Formula & Space group & System & Method & N(E) within ~0.4 eV of E_F [states/eV per atom] \\
\hline
SbIn2As3 & P-6m2 & neutral vacancy on the Sb sublattice, 24-atom simulation cell & LDA & 0.483 \\